Calculated properties

ZnSbAs (P3m1) by HSE06 → mean atomic volume 21.8 Å³/atom
Pt2Te (P63/mmc), +4.5% uniaxial strain along [1-100] by WC → theoretical E_g 0.00 eV
Cu₂GeS₂Te (Imm2), at a pressure of 12 GPa by HSE06 → mean atomic volume 18.6 Å³/atom
MgZn₂Se₂Te (P3m1) by r²SCAN → density 4.699 g/cm^3, average distance from each atom to its closest neighbor 2.522 Å, a-axis lattice constant 4.166 Å, c-axis lattice parameter 10.36 Å, average Mg-site bond length (4 nearest neighbors) 2.660 Å
Ti₅Ru₄Al (P4/mmm) by HSE06 → average DOS within approximately ±0.2 eV of the Fermi level 0.396 states/eV per atom
YScIn₂N₄ (R3̄m) by MACE-MPA-0 (machine-learned potential) → stiffness matrix element C44 64.97 GPa, Poisson's ratio (Voigt–Reuss–Hill average) 0.265, longitudinal sound velocity v_l (polycrystalline) 5.953 km/s, polycrystalline shear wave velocity 3.366 km/s, θ_D from the mean sound velocity 473.3 K
Pb2O3 (P21/c), +1% uniaxial strain along [100] by r²SCAN → softest optical mode frequency at q = 0 (negative if unstable) 39.96 1/cm, relative permittivity ε_r (electronic contribution, averaged over directions) 6.515, n_∞ (orientational average) 2.553
NaLiPd₃O₄ (Imm2) by MACE-MPA-0 (machine-learned potential) → formation enthalpy -0.98 eV atom⁻¹
Sc₂HfInC (P4/mmm), +0.5% axial strain in the [110] direction by PBEsol → average DOS within approximately ±0.2 eV of the Fermi level 0.408 states/eV per atom, energy difference ΔE with respect to the unstrained lattice 0.297 meV atom⁻¹, uniaxial stress (tension positive) 1.039 GPa
CdSnZn₂Te₄ (C2/m) by PBEsol → average DOS within approximately ±0.2 eV of the Fermi level 0.169 states/eV per atom, Hill-averaged shear modulus G_H 27.55 GPa, aggregate Young's modulus Y (VRH) 71.35 GPa, Poisson's ratio (Voigt–Reuss–Hill average) 0.295, longitudinal sound velocity v_l (polycrystalline) 3.654 km/s, polycrystalline shear wave velocity 1.971 km/s
Cu₂ZnSiS₃Te (Cm) by PBEsol (remark: without LO-TO splitting) → ω_max(Γ) 473 1/cm
Pd₂CuAl₃ (P4/mmm) by PET-OMat-S (machine-learned potential) → Hill-averaged shear modulus G_H 45.60 GPa, aggregate Young's modulus Y (VRH) 123.1 GPa, stiffness matrix element C11 158.8 GPa, stiffness matrix element C12 127.6 GPa, stiffness matrix element C13 116.8 GPa, stiffness matrix element C33 185.7 GPa